a bilayer of BiTeCl (Te-Bi-Cl from the bottom) on BiTeCl (Cl-Bi-Te from the bottom) in AcB BcA stacking, sites lettered from the bottom, anions in capitals | r²SCAN+rVV10 (remark: not checked against measurements) | energy relative to AcB CaB stacking 96.81 meV per unit cell | distance from the top atomic plane of the lower layer to the bottom atomic plane of the upper layer 4.142 Å